First-principles data

Nb2WSi4Ge2 [C2] by AM05 (remark: doubtful: it includes the strain energy of another functional's geometry) → E_mix (ref. Nb2WSi6 and Nb2WGe6, both C222) 17.99 meV atom⁻¹